Within PBEsol, NiAuIn2(10-10) surface (space group P-3m1, #164) (3.6-Å-thick slab) is found to have a surface formation energy of 0.95 J/m^2. BaAu3Si(11-20) surface (space group R3m, #160) (10.1-Å-thick slab) was studied in HSE03 (remark: doubtful: the cells may differ in a second way, such as a distortion that only some of them made, so their differences needn't come from the stated change), where its density of states within about 0.2 eV of the Fermi energy equals 0.504 states/eV per atom.